First-principles data

formula	case	functional	remark	standard ΔG at 25 °C [kJ/mol]
aqueous conversion of [Fe(NH3)(OH)(H2O)3]⁺ (trigonal bipyramidal, quintet) to [Fe(NH3)(OH)(H2O)2]⁺ (tetrahedral, quintet)	balanced by liquid water	PBE0-D3(BJ)/SMD//B3LYP-D4 with no outer waters	not checked against measurements	6.3
aqueous conversion of [Y(C2H3O2)(H2O)6]²⁺ (dodecahedral, singlet, ligand bound by 2 carboxyl O) to [Y(C2H3O2)(H2O)7]²⁺ (dodecahedral, singlet, ligand bound by 1 carboxyl O)	balanced by liquid water; ligand, in any protonation state: acetate	ωB97M-V/SMD//B3LYP-D4 with 12 explicit outer waters and a learned potential's vibrations	not checked against measurements; unsure by about 10 kJ/mol	10.0
the aqueous conversion of [Bi(C3H4N2)(H2O)7]³⁺ (dodecahedral, singlet, ligand bound by 1 ring N, protonated at ring N) to [Bi(C3H4N2)(H2O)6]³⁺ (pentagonal bipyramidal, singlet, ligand bound by 1 ring N, protonated at ring N)	balanced by liquid water; ligand, in any protonation state: imidazole	ωB97M-V/SMD//B3LYP-D4 with no outer waters	not checked against measurements	5.4
the aqueous conversion of [MoOCl2(OH)2(H2O)]⁻ (distorted octahedral, doublet) to [MoOCl2(OH)2]⁻ (trigonal bipyramidal, doublet)	balanced by liquid water	LC-ωPBE-D3(BJ)/SMD//B3LYP-D4 with no outer waters	not checked against measurements	-7.7